When Cu2MnTiTe4 in #121 (at 4 GPa) is calculated with GGA-PBE, the net magnetization is 0.62 μ_B/atom.

We ran WC on Mn2SiTeO7 in #8 (under biaxial strain of -0.8% in the (001) plane) and found that its net magnetization is 0.73 μ_B/atom.

We ran r2SCAN meta-GGA on Ba2VRuO6 in #123 (remark: doubtful) and found that its net magnetization is 0.20 μ_B/atom.

When AlInMnNi in P4/mmm (+2% biaxial strain in the (001) plane) is calculated with WC, the net magnetization is 0.68 μ_B/atom.